Calculated properties

compound	symmetry	functional	largest site-resolved magnetic moment [μB]	magnetic polarization J [T]	Fermi-level spin polarization magnitude [%]
Ti$_8$Cr$_4$InSn$_3$	P-43m, no. 215	r2SCAN	3.32	0.04	86